Crystal; Space group; Functional; Remark; Result; lab value
Mg3SiGe; Pmc21, orthorhombic; DFT-r2SCAN; -; "ρ 2.980 g cm⁻³; nearest-neighbor distance averaged over all atoms 2.635 Å; a-axis length 4.065 Å; b lattice parameter 6.904 Å; c lattice constant 6.897 Å; mean nearest-neighbor distance dNN(Si) 2.404 Å"; -
CoRuPt2Ni3; Imm2; DFT-r2SCAN; -; "ρ 13.64 g cm⁻³; nearest-neighbor distance averaged over all atoms 2.503 Å; a-axis length 2.627 Å; b lattice parameter 3.675 Å; c lattice constant 18.32 Å; mean Pt–neighbor distance (12 nearest neighbors) 2.636 Å"; -
Hf5ZrRuS; P1; DFT-r2SCAN; -; "ρ 11.39 g cm⁻³; nearest-neighbor distance averaged over all atoms 2.479 Å; a-axis length 5.182 Å; b lattice parameter 5.862 Å; c lattice constant 5.889 Å; mean nearest-neighbor distance dNN(Zr) 2.415 Å"; -
InAl2GaAs2Sb2; Cm; DFT-r2SCAN; -; "ρ 4.810 g cm⁻³; nearest-neighbor distance averaged over all atoms 2.543 Å; a-axis length 15.72 Å; b lattice parameter 4.254 Å; c lattice constant 7.347 Å; cell angle beta (conventional cell) 117.4 degrees"; -
Sn3S2SeTe3; R3, rhombohedral; r2SCAN+D3(BJ); -; "ρ 5.769 g cm⁻³; nearest-neighbor distance averaged over all atoms 2.740 Å; a-axis length 6.789 Å; c lattice constant 19.08 Å; mean Sn–neighbor distance (6 nearest neighbors) 2.792 Å"; -
HfSiO4; I41md, tetragonal; DFT-r2SCAN; -; "ρ 7.402 g cm⁻³; nearest-neighbor distance averaged over all atoms 1.804 Å; a-axis length 6.382 Å; c lattice constant 5.961 Å; mean Hf–neighbor distance (6 nearest neighbors) 2.051 Å; mean Si–neighbor distance (6 nearest neighbors) 1.840 Å"; HfSiO4 (hafnon, zircon type, I41/amd): density = 7 g/cm³
Hf10NiPd; C2/m, monoclinic; DFT-r2SCAN; -; "ρ 13.21 g cm⁻³; nearest-neighbor distance averaged over all atoms 2.829 Å; a-axis length 9.797 Å; b lattice parameter 6.557 Å; c lattice constant 8.009 Å; cell angle beta (conventional cell) 107.7 degrees"; -
Mn4Ru4Rh4Si3Ge; P-43m; DFT-PBEsol; -; "ρ 9.649 g cm⁻³; nearest-neighbor distance averaged over all atoms 2.540 Å; a-axis length 5.899 Å; mean Ge–neighbor distance (8 nearest neighbors) 2.581 Å; mean Si–neighbor distance (8 nearest neighbors) 2.545 Å"; -
Ba2LuScAu2Te6; C2/m, monoclinic; DFT-PBEsol; -; "ρ 7.752 g cm⁻³; nearest-neighbor distance averaged over all atoms 2.897 Å; a-axis length 14.65 Å; b lattice parameter 4.354 Å; c lattice constant 11.11 Å; cell angle beta (conventional cell) 90.79 degrees"; -
In3Al2GaP6; Cm, monoclinic; DFT-r2SCAN; -; "ρ 3.942 g cm⁻³; nearest-neighbor distance averaged over all atoms 2.427 Å; a-axis length 17.55 Å; b lattice parameter 4.014 Å; c lattice constant 8.030 Å; cell angle beta (conventional cell) 103.2 degrees"; -
CrCoNiPt; Pmmm, orthorhombic; DFT-PBEsol; doubtful; "ρ 12.70 g cm⁻³; nearest-neighbor distance averaged over all atoms 2.551 Å; mean Pt–neighbor distance (12 nearest neighbors) 2.564 Å; mean Ni–neighbor distance (12 nearest neighbors) 2.564 Å"; -
Pb2UCoO6; Fm-3m, cubic; DFT-PBEsol; -; ρ 9.921 g cm⁻³; -
Hf2ZrPt3Al3; Amm2, orthorhombic; DFT-r2SCAN; -; "ρ 11.79 g cm⁻³; mean Zr–neighbor distance (11 nearest neighbors) 2.991 Å"; -
Ti8TaWCo6; I4/mmm; DFT-r2SCAN; -; "ρ 8.268 g cm⁻³; nearest-neighbor distance averaged over all atoms 2.590 Å; a-axis length 4.271 Å; c lattice constant 24.25 Å; mean W–neighbor distance (8 nearest neighbors) 2.754 Å; mean Ta–neighbor distance (8 nearest neighbors) 2.754 Å"; -
Ba3PbCu4Te8; I4mm, tetragonal; DFT-r2SCAN; -; "ρ 6.407 g cm⁻³; nearest-neighbor distance averaged over all atoms 2.798 Å; a-axis length 6.890 Å; c lattice constant 20.68 Å; mean Ba–neighbor distance (14 nearest neighbors) 3.788 Å; mean Pb–neighbor distance (14 nearest neighbors) 4.015 Å"; -
TiCoCu2; P4/mmm, tetragonal; DFT-r2SCAN; -; "ρ 8.034 g cm⁻³; nearest-neighbor distance averaged over all atoms 2.457 Å; mean Cu–neighbor distance (12 nearest neighbors) 2.586 Å; mean Co–neighbor distance (12 nearest neighbors) 2.586 Å"; -
Fe2Co4Ni3Pd; P1, triclinic; DFT-PBEsol; -; "ρ 9.494 g cm⁻³; nearest-neighbor distance averaged over all atoms 2.437 Å; a-axis length 4.314 Å; b lattice parameter 4.993 Å; c lattice constant 5.595 Å; mean Ni–neighbor distance (12 nearest neighbors) 2.503 Å"; -
RuOs3P2O10; C2/m, monoclinic; DFT-r2SCAN; -; "ρ 7.969 g cm⁻³; nearest-neighbor distance averaged over all atoms 1.738 Å; a-axis length 13.77 Å; b lattice parameter 5.416 Å; c lattice constant 5.395 Å; cell angle beta (conventional cell) 112.3 degrees"; -
Nb6Zn2Mg3In; I4mm, tetragonal; DFT-r2SCAN; -; "ρ 6.767 g cm⁻³; nearest-neighbor distance averaged over all atoms 2.817 Å; a-axis length 4.019 Å; c lattice constant 26.61 Å; mean In–neighbor distance (12 nearest neighbors) 2.994 Å; mean Mg–neighbor distance (12 nearest neighbors) 3.017 Å"; -
Zn4SnGe3N8; P1; DFT-r2SCAN; -; "ρ 6.194 g cm⁻³; nearest-neighbor distance averaged over all atoms 1.913 Å; a-axis length 5.262 Å; b lattice parameter 5.554 Å; c lattice constant 6.514 Å; mean Ge–neighbor distance (4 nearest neighbors) 1.871 Å"; -
Pd2AuCu2; Cmcm; DFT-r2SCAN; -; "ρ 12.68 g cm⁻³; nearest-neighbor distance averaged over all atoms 2.599 Å; a-axis length 4.034 Å; b lattice parameter 17.20 Å; c lattice constant 4.052 Å; mean Au–neighbor distance (12 nearest neighbors) 2.780 Å"; -
Ca4CuNi3Si8; C2/m, monoclinic; DFT-PBEsol; -; "ρ 3.798 g cm⁻³; nearest-neighbor distance averaged over all atoms 2.480 Å; a-axis length 22.18 Å; b lattice parameter 3.857 Å; c lattice constant 6.694 Å; cell angle beta (conventional cell) 107.5 degrees"; -
Ca4Co4BC3; I4mm; DFT-r2SCAN; -; "ρ 3.875 g cm⁻³; nearest-neighbor distance averaged over all atoms 2.228 Å; a-axis length 4.794 Å; c lattice constant 16.52 Å; mean C–neighbor distance (4 nearest neighbors) 1.938 Å; mean B–neighbor distance (4 nearest neighbors) 1.991 Å"; -
FeZn2Al3Ga3; P-62m, hexagonal; DFT-r2SCAN; -; "ρ 5.885 g cm⁻³; nearest-neighbor distance averaged over all atoms 2.526 Å; a-axis length 7.083 Å; c lattice constant 3.096 Å; mean Al–neighbor distance (8 nearest neighbors) 2.657 Å; mean Ga–neighbor distance (8 nearest neighbors) 2.734 Å"; -